First-principles data

Calculations on Pr2Ga (Pnma, no. 62) with DFT (r2SCAN) yield an absorption of a small sphere in water (400 to 700 nm) of 14 μm²/μm³ and an absorption of a small sphere in water (700 to 1350 nm) of 4.4 μm²/μm³.

Calculations on SrBiSb (P2_1/m, no. 11) with r²SCAN+rVV10 yield an absorption of a small sphere in water (400 to 700 nm) of 17 μm²/μm³ and an absorption of a small sphere in water (700 to 1350 nm) of 3.9 μm²/μm³.

With DFT (r2SCAN), we obtain for Pt6InAs (P4/mmm) an absorption of a small sphere in water (400 to 700 nm) of 8.8 μm²/μm³ and an absorption of a small sphere in water (700 to 1350 nm) of 2.4 μm²/μm³.

With DFT (r2SCAN), we obtain for Zr4Ru5Sn (P4/mmm, no. 123) an absorption of a small sphere in water (400 to 700 nm) of 9.1 μm²/μm³ and an absorption of a small sphere in water (700 to 1350 nm) of 4.1 μm²/μm³.

With DFT (r2SCAN), we obtain for CaMg2Ga (Cmcm, no. 63) an absorption of a small sphere in water (400 to 700 nm) of 15 μm²/μm³ and an absorption of a small sphere in water (700 to 1350 nm) of 3.6 μm²/μm³.

With DFT (r2SCAN), we obtain for SrMg2CrH8 (P-3m1, no. 164) an absorption of a small sphere in water (400 to 700 nm) of 3.0 μm²/μm³ and an absorption of a small sphere in water (700 to 1350 nm) of 7.8 μm²/μm³.

Calculations on Sc2Mg2Pd (I4/mmm, no. 139) with DFT (r2SCAN) yield an absorption of a small sphere in water (400 to 700 nm) of 23 μm²/μm³ and an absorption of a small sphere in water (700 to 1350 nm) of 5.5 μm²/μm³.

Calculations on RhPt5Sn2 (Pbam, no. 55) with DFT (r2SCAN) yield an absorption of a small sphere in water (400 to 700 nm) of 9.7 μm²/μm³ and an absorption of a small sphere in water (700 to 1350 nm) of 2.0 μm²/μm³.

With DFT (r2SCAN), we obtain for Y5GeSe4 (I4/m, no. 87) an absorption of a small sphere in water (400 to 700 nm) of 16 μm²/μm³ and an absorption of a small sphere in water (700 to 1350 nm) of 25 μm²/μm³.

With DFT (r2SCAN), we obtain for Ca4Ni (Pm-3m, no. 221) an absorption of a small sphere in water (400 to 700 nm) of 46 μm²/μm³ and an absorption of a small sphere in water (700 to 1350 nm) of 6.3 μm²/μm³.

With DFT (r2SCAN), we obtain for Mg3Rh2AgIn3 (P-62m, no. 189) an absorption of a small sphere in water (400 to 700 nm) of 16 μm²/μm³ and an absorption of a small sphere in water (700 to 1350 nm) of 5.7 μm²/μm³.

With DFT (r2SCAN), we obtain for CrZnAl2 (I4/mmm) an absorption of a small sphere in water (400 to 700 nm) of 8.9 μm²/μm³ and an absorption of a small sphere in water (700 to 1350 nm) of 4.7 μm²/μm³.